According to r2SCAN, the As_{Bi} defect (site 3 of 3) in monoclinic Y4SbBi3 (P2/c, monoclinic) (sublattice concentration 1/12) has a cell parameter a of 7.675 Å, a lattice parameter b of 8.855 Å, a c lattice constant of 7.670 Å, an average nearest-neighbor distance at the 6-coordinate dopant site of 3.021 Å and a ΔV/V (per-atom volumes) of -1.409 %.
According to PBEsol, the Si_{B} defect (site 5 of 7) in rhombohedral B7N5P2 (R3m, rhombohedral) (dopant: Si, 14.3%) has a cell parameter a of 2.625 Å, a c lattice constant of 55.01 Å, an average distance from the dopant site to its nearest neighbor of 2.105 Å and a ΔV/V (per-atom volumes) of 6.665 %.
At the PBEsol level, the Cu_{Rh} defect in tetragonal RhCoNiAl3 (P4mm, tetragonal) (sublattice concentration 1/4) shows a cell parameter a of 2.879 Å, a c lattice constant of 8.728 Å, an average nearest-neighbor distance at the 14-coordinate dopant site of 2.711 Å and a ΔV/V (per-atom volumes) of -0.275 %.
At the PBEsol level, tetragonal YZrCo2 (P4/mmm, tetragonal) shows a cell parameter a of 3.194 Å, a c lattice constant of 6.568 Å, a calculated density of 7.387 g/cc, a ⟨dNN⟩ of 2.738 Å and a smallest interatomic separation of 2.678 Å.
At the r2SCAN level, the Ca_{Sr} defect in tetragonal SrCu2O2 (I41/amd, tetragonal) (sublattice concentration 1/6) shows a cell parameter a of 5.425 Å, a c lattice constant of 9.739 Å, an average nearest-neighbor distance at the 6-coordinate dopant site of 2.503 Å and a ΔV/V (per-atom volumes) of -1.802 %.
According to r2SCAN+D3(BJ), monoclinic ZrSn2SSe5 (Cm, monoclinic) has a cell parameter a of 13.97 Å, a lattice parameter b of 3.793 Å and a c lattice constant of 9.122 Å.
According to r2SCAN, the P_{N} defect (next to 1 Ga and 3 In) in monoclinic InGaNAs (Cm, monoclinic) (sublattice concentration 1/8) has a cell parameter a of 14.01 Å, a lattice parameter b of 3.778 Å, a c lattice constant of 6.605 Å, an average nearest-neighbor distance at the 4-coordinate dopant site of 2.464 Å and a ΔV/V (per-atom volumes) of 3.361 %.
According to PBEsol, tetragonal Au5Sn4 (I4/m, tetragonal) has a cell parameter a of 10.21 Å, a c lattice constant of 4.052 Å, a calculated density of 11.47 g/cc, a ⟨dNN⟩ of 2.698 Å and a smallest interatomic separation of 2.670 Å.
According to HSE06, the Te_{S} defect in rhombohedral In2S3 (R-3c, rhombohedral) (sublattice concentration 1/24) has a cell parameter a of 6.621 Å, a c lattice constant of 17.78 Å, an average nearest-neighbor distance at the 4-coordinate dopant site of 2.830 Å and a ΔV/V (per-atom volumes) of 1.813 %.
According to r2SCAN+rVV10, TaMoS2Te2 (Pm) has a cell parameter a of 5.929 Å, a lattice parameter b of 3.426 Å and a c lattice constant of 13.54 Å.
According to PBEsol, hexagonal Zr2Co12P7 (P-6, hexagonal) has a cell parameter a of 8.806 Å and a c lattice constant of 3.503 Å.
At the r2SCAN level, monoclinic ordered Ge0.875Si0.125 (Pm, monoclinic) shows a cell parameter a of 6.563 Å, a lattice parameter b of 3.971 Å and a c lattice constant of 6.878 Å.
At the r2SCAN level, the Fe_{Mn} defect (site 2 of 4) in trigonal Nb3WMn8 (P3m1, trigonal) (sublattice concentration 1/24) (remark: doubtful) shows a cell parameter a of 4.951 Å, a c lattice constant of 7.828 Å, an average nearest-neighbor distance at the 6-coordinate dopant site of 2.418 Å and a ΔV/V (per-atom volumes) of 8.956 %.
At the HSE06 level, orthorhombic Cu2O (Cmcm, orthorhombic) shows a cell parameter a of 3.703 Å, a lattice parameter b of 7.615 Å, a c lattice constant of 5.982 Å, a calculated density of 5.635 g/cc, a ⟨dNN⟩ of 1.859 Å and a smallest interatomic separation of 1.856 Å. Experimentally, Cu2O (cubic, Pn-3m) has a density of 6 g/cm³ (298 K).
At the r2SCAN level, the Al_{Ge} defect in orthorhombic Hf3Ru4Ge (Pmmm, orthorhombic) (sublattice concentration 1/4) shows a cell parameter a of 3.213 Å, a lattice parameter b of 4.465 Å, a c lattice constant of 8.931 Å, an average nearest-neighbor distance at the 14-coordinate dopant site of 2.893 Å and a ΔV/V (per-atom volumes) of -0.064 %.
At the r2SCAN level, the Sb_{Bi} defect in monoclinic Sr2ZnNBi (P21/m, monoclinic) (sublattice concentration 1/6) shows a cell parameter a of 7.172 Å, a lattice parameter b of 4.240 Å, a c lattice constant of 8.942 Å, an average nearest-neighbor distance at the 2-coordinate dopant site of 2.617 Å and a ΔV/V (per-atom volumes) of -0.552 %.
According to r2SCAN, monoclinic Ag2ZnSnSTe3 (Cm, monoclinic) has a cell parameter a of 8.481 Å, a lattice parameter b of 8.717 Å and a c lattice constant of 7.671 Å.
According to r2SCAN, monoclinic Ag3BiTe4 (C2/m, monoclinic) has a cell parameter a of 11.78 Å, a lattice parameter b of 8.539 Å and a c lattice constant of 4.438 Å.
According to r2SCAN, triclinic WMo9Ge4Si2 (P1, triclinic) has a cell parameter a of 4.941 Å, a lattice parameter b of 7.344 Å and a c lattice constant of 7.348 Å.
According to r2SCAN, Ce substituting for Sr in infinite-layer SrCuO2 (P4/mmm) (1 in 8) has a cell parameter a of 3.938 Å, a c lattice constant of 3.381 Å, an average nearest-neighbor distance at the 8-coordinate dopant site of 2.428 Å and a ΔV/V (per-atom volumes) of -0.320 %.
At the r2SCAN level, the Ca_{Mg} defect in monoclinic MgZn2S2Se (Cm, monoclinic) (sublattice concentration 1/6) shows a cell parameter a of 13.08 Å, a lattice parameter b of 3.961 Å, a c lattice constant of 5.629 Å, an average nearest-neighbor distance at the 4-coordinate dopant site of 2.688 Å and a ΔV/V (per-atom volumes) of 1.757 %.
According to r2SCAN, the Cr_{W} defect in tetragonal Ti3WAl2 (P4/mmm, tetragonal) (sublattice concentration 1/4) has a cell parameter a of 3.209 Å, a c lattice constant of 9.271 Å, an average nearest-neighbor distance at the 14-coordinate dopant site of 2.868 Å and a ΔV/V (per-atom volumes) of -1.116 %.
According to PBEsol, W substituting for U in LiCaUF8 (I-4) (1 in 4) has a cell parameter a of 5.208 Å, a c lattice constant of 10.73 Å, an average nearest-neighbor distance at the 8-coordinate dopant site of 1.982 Å and a ΔV/V (per-atom volumes) of -2.558 %.
At the r2SCAN+D3(BJ) level, the P_{S} defect (site 1 of 4) in monoclinic In3GaSe2S2 (Pm, monoclinic) (sublattice concentration 1/8) shows a cell parameter a of 6.756 Å, a lattice parameter b of 3.896 Å, a c lattice constant of 16.12 Å, an average nearest-neighbor distance at the 3-coordinate dopant site of 2.445 Å and a ΔV/V (per-atom volumes) of -0.616 %.
According to r2SCAN+D3(BJ), trigonal Ta2WMoS8 (P3m1, trigonal) has a cell parameter a of 3.246 Å and a c lattice constant of 24.59 Å.
At the r2SCAN level, the Pb_{Tl} defect in hexagonal TlBr (P63/mmc, hexagonal) (sublattice concentration 1/18) shows a cell parameter a of 4.477 Å, a c lattice constant of 8.408 Å, an average nearest-neighbor distance at the 6-coordinate dopant site of 3.124 Å and a ΔV/V (per-atom volumes) of -1.594 %.
At the r2SCAN level, the Pb_{Al} defect (next to 6 Al, 4 Ni and 4 Ru) in tetragonal RuRhNiAl3 (P4mm, tetragonal) (dopant: Pb, 8.33%) shows a cell parameter a of 3.014 Å, a c lattice constant of 8.710 Å, an average nearest-neighbor distance at the 14-coordinate dopant site of 2.797 Å and a ΔV/V (per-atom volumes) of 3.201 %.
According to r2SCAN, the Cd_{Zn} defect in ZnSe (sublattice concentration 1/27) has a cell parameter a of 5.683 Å, an average nearest-neighbor distance at the 4-coordinate dopant site of 2.606 Å and a ΔV/V (per-atom volumes) of 0.925 %.
According to r2SCAN, Zr6NiGa2 (P-62m) has a cell parameter a of 7.820 Å and a c lattice constant of 3.387 Å.
According to r2SCAN, Ru2CoNiAl4 (P4/mmm) has a cell parameter a of 4.122 Å and a c lattice constant of 5.831 Å.
According to r2SCAN+D3(BJ), the Si_{S} defect in 2H-WS2 (sublattice concentration 1/16) has a cell parameter a of 3.184 Å, a c lattice constant of 12.20 Å, an average nearest-neighbor distance at the 3-coordinate dopant site of 2.454 Å and a ΔV/V (per-atom volumes) of -0.720 %.
At the r2SCAN level, the Cr_{Ta} defect in rhombohedral Ba2BiTaO6 (R-3, rhombohedral) (sublattice concentration 1/4) shows a cell parameter a of 6.034 Å, a c lattice constant of 14.65 Å, an average nearest-neighbor distance at the 6-coordinate dopant site of 1.935 Å and a ΔV/V (per-atom volumes) of -2.375 %.